Calculated properties

single Mo adatom on Cu(100) with 0.25 ML Ir substituted into the top layer by transition-state theory on RPBE with r2SCAN+rVV10's prefactor (remark: not checked against measurements; the adatom is metastable, as it's lower once it enters or rearranges the surface; functionals disagree on its spin; the added element's arrangement is assumed; the prefactor is assumed, and may be tenfold off) => rate per path of exchange with a surface atom (25 °C) 6.2e+08 s⁻¹, rate per path of exchange with a surface atom (100 °C) 4.5e+09 s⁻¹, rate per path of exchange with a surface atom (250 °C) 4.3e+10 s⁻¹, rate per path of exchange with a surface atom (400 °C) 1.5e+11 s⁻¹
single W atom adsorbed on W(100) by transition-state theory on RPBE with r2SCAN+rVV10's prefactor (remark: the same calculation in r2SCAN+rVV10 missed its lab check on barriers; probably depends on the cell's size; the prefactor is assumed, and may be tenfold off) => rate per path of exchange with a surface atom (25 °C) 1.9e-23 s⁻¹, rate per path of exchange with a surface atom (100 °C) 2.2e-16 s⁻¹, rate per path of exchange with a surface atom (250 °C) 2.5e-08 s⁻¹, rate per path of exchange with a surface atom (400 °C) 0.00072 s⁻¹